| Compound | Space group | Method | Result |
|---|---|---|---|
| NbTi5C3 | P31m | r2SCAN+SOC | volume 13.3 Å³ per atom |
| MgCaZn3O5 | Imm2 | SevenNet-l3i5 (machine-learned potential) | energy of formation -1.91 eV per atom |